{"formula": "Si", "case": "S_Si–Se_Si complex, q = +2, C3v", "xc": "r2SCAN", "average distance between the defect S and its 3 neighbouring Si atoms in a supercell of 64 lattice sites sampled at a single k-point [Å]": 2.283, "net spin magnetic moment [μB]": 0}
{"formula": "4H-SiC", "case": "S_C–v_C complex, 4H structure, charge state 0, defect point group C1", "xc": "RPBE at r2SCAN's lattice", "remark": "the structure may be metastable in r2SCAN", "mean S–Si distance (defect S to 3 Si neighbours) [Å]": 2.172}